First-principles data

NbP (1 1 0) [I41md, No. 109], t_film = 5.8 Å; DFT-PBEsol (remark: doubtful: it includes the strain energy of another functional's geometry); E_surf: 2.49 J m-2
ordered Ge1.5Si1.5N4 [P-6, No. 174], neutral Li interstitial, supercell size: 28 atoms; DFT-PBE; maximum host-atom displacement: 0.247 Å